the reaction CH3CH(CH3)OH* → CH3CH(CH3)O* + H* on Ir(111) precovered with 2.9 PF3 per nm², 1.03 nm² cell / harmonic transition-state theory on r²SCAN+rVV10//rev-vdW-DF2 (remark: the same calculation in rev-vdW-DF2 missed its lab check on clean surfaces' barriers; any barrier to entering the layer is left out; may be too fast, as any rise to the separated fragments isn't counted) / log10 of the reaction probability per collision from the gas (300 °C, if the layer doesn't block it): -0.5
gaseous SiH3(hfac), name: (hexafluoroacetylacetonato)silane / binary-encounter-Bethe (BEB) theory on Hartree-Fock orbitals with an ωB97M-V threshold (remark: this method missed its lab check) / peak total electron-impact ionization cross section: 18.2 Å²
abstraction reaction SiH(CH$_3$)$_3$ + CH$_3$ → SiH(CH$_2$)(CH$_3$)$_2$ + CH$_4$ in the gas phase / ωB97X-D3(BJ) / C-H distance (new bond in the second product): 1.10 Å / C-H Mayer bond order (new bond in the second product): 1.00 / Hirshfeld charge on the C in the second product: -0.17 e
amorphous indium gallium zinc oxide with an atomic ratio of In:Ga:Zn = 4:2:3, O vacancy holding one H (charge 0; as H on metal; the missing O was bonded to 3 In; nearest metals In at 2.0 Å, In at 2.0 Å, In at 2.3 Å, Zn at 2.8 Å and Zn at 3.0 Å) / LAK on r²SCAN geometries (remark: not checked against measurements; a learned potential made the glass; it may ionize in a larger cell; this form is never the stable one in HSE06) / standard deviation of the whole ESR pattern from In, Ga and H hyperfine splittings: 31.6 mT / standard deviation of the whole ESR pattern from In, Ga and H hyperfine splittings (without the nucleus that adds most): 20.2 mT / participation ratio of the spin (as a share of a cell of about 170 atoms): 0.048